Formula; Symmetry; Case; Theory; Remark; Result
Ti2PtPdSi4; Pm; -3.6% biaxial strain in the (100) plane; WC; -; volume 15.2 Å³/atom
tantalum monoarsenide; #109; -1.5% biaxial strain in the (110) plane; PET-OMat-S (machine-learned potential); -; "energy relative to the unstrained cell 10.70 meV/atom; mean in-plane stress, positive in tension -6.587 GPa"
Bi2SSeTe; #160; R3m order with 50% unlike pairs; revPBE+D3(BJ); -; computed band gap 0.24 eV
TiNbMoSi6; P2; -; WC; doubtful: it includes the strain energy of another functional's geometry; energy of formation -0.60 eV/atom